First-principles data

| Compound | Space group | Case | Theory | Remark | Result |
|---|---|---|---|---|---|
| 4H-SiC | #186 | S$_{C}$-V$_{C}$ pair, 4H polytype, charge +1, spin 1/2, on the hexagonal site of C and the quasi-cubic site of C, about Cs symmetry, nucleus: C with 4 Si at 1.87 to 2.01 Å, 3.46 Å from the atom with the most spin, mean of 2 alike | r2SCAN on HSE06 geometries | in a test radical the isotropic part was over 25% off the all-electron value | isotropic ¹³C hyperfine coupling constant 38.7 MHz; ¹³C anisotropic hyperfine parameter b (A∥ = a + 2b) 4.72 MHz |
| cubic diamond (C) | - | Au$_{C}$, charge -1, spin 1, about C3v symmetry, nucleus: C with 3 C at 1.47 to 1.50 Å and 1 Au at 1.91 Å, 1.91 Å from the atom with the most spin, mean of 3 alike | HSE06 | - | isotropic ¹³C hyperfine coupling constant 24.2 MHz; ¹³C anisotropic hyperfine parameter b (A∥ = a + 2b) 19.3 MHz; local spin population from Voronoi analysis 0.315 electrons; s-orbital spin population in the atom's PAW sphere 0.014 electrons; p-projected spin magnetization within the atom's PAW sphere 0.209 electrons |